First-principles data

With HSE06 on r²SCAN geometries, we obtain for a Zn atom (bonded to 4 O; 3.55 Å from the defect) at an O vacancy holding two H (charge 0; as two H on metals; the missing O was bonded to 2 Ga and 1 Zn; nearest metals Zn at 1.7 Å, Ga at 2.0 Å, Ga at 2.7 Å, Zn at 2.8 Å and Zn at 3.5 Å) in low-density a-InGaZnO4 model with ρ = 5.24 g·cm⁻³ (remark: such values missed their lab check; a learned potential made the glass; includes a lasting rearrangement of the glass) a C_Q(⁶⁷Zn) of -16.8 MHz. Calculations on a Zn atom (bonded to 5 O at 1.95 to 2.45 Å) in a-InGaZnO (In:Ga:Zn = 4:2:3) (defect-free, quenched sample 3) with r²SCAN with semicore states (remark: such values missed their lab check; a learned potential made the glass) yield a C_Q(⁶⁷Zn) of 16.0 MHz. Calculations on a Zn atom (bonded to 5 O; 3.86 Å from the defect) at an O vacancy (charge 0; the missing O was bonded to 1 In and 3 Zn; nearest metals In at 1.5 Å, Zn at 1.7 Å, Zn at 2.4 Å, Zn at 2.4 Å and In at 3.4 Å) in amorphous indium zinc oxide with an atomic In:Zn ratio of 1:1 with HSE06 on r²SCAN geometries (remark: such values missed their lab check; a learned potential made the glass) yield a C_Q(⁶⁷Zn) of 21.6 MHz. With HSE06 on r²SCAN geometries, we obtain for a Zn atom (with a share of the trapped electrons; neighbours O at 1.98, 2.03 and 2.03 Å; nearest metal Zn at 2.52 Å; 1.76 Å from the defect) at an O vacancy (charge 0; the missing O was bonded to 4 Zn; nearest metals Zn at 1.5 Å, Zn at 1.8 Å, Zn at 1.9 Å, Zn at 3.2 Å and Zn at 3.3 Å) in a-InGaZnO (In:Ga:Zn = 1:1:4) (remark: such values missed their lab check; a learned potential made the glass) a C_Q(⁶⁷Zn) of 12.7 MHz and a quadrupolar asymmetry parameter ηQ of 0.57.